DFT results

According to r2SCAN + harmonic transition-state theory, an O vacancy near the interface of amorphous Al2O3 on amorphous InGa3Zn2O8 (5.2 Å into the amorphous Al2O3 from interface 1, total charge +1, reaction: H in the O vacancy → the vacancy + H on a nearby anion) (remark: one path at one site in one model; only H's modes are counted, with one too many at the saddle; no tunnelling; not checked against measurements) has a KIE (k$_H$/k$_D$) of the forward reaction at 125 °C of 1.3 and a KIE (k$_H$/k$_D$) of the forward reaction at 400 °C of 1.1.
According to r2SCAN + harmonic transition-state theory, O vacancy near the amorphous SiO$_2$/amorphous InGaZnO$_4$ interface (model 2) (0.4 Å into the amorphous SiO2 from interface 1, total charge +2, reaction: H in the O vacancy + H on a nearby anion → the vacancy + H2) (remark: one path at one site in one model; no saddle lies above both ends; only H's modes are counted, with one too many at the saddle; no tunnelling; not checked against measurements) has a KIE (k$_H$/k$_D$) of the forward reaction at 125 °C of 2.4 and a KIE (k$_H$/k$_D$) of the forward reaction at 400 °C of 1.4.